Calculated properties

When the band of the O-H stretch of weakly hydrogen-bonded OH bonded to Si (the lower in wavenumber of 2 such; one mode per cell) at the reacting site before the step O-HfBr3* + NH3 → O-HfBr2(NH2)* + HBr (earlier: HfBr4 binds at O-H and loses Br as HBr) on α-cristobalite SiO2(101) with a single-silanol density of 4.9 nm⁻² (in-plane cell area of 1.6 nm²) is calculated with rev-vdW-DF2 (remark: not checked against measurements), the infrared intensity (per cell, field normal to the surface) is 130 km/mol.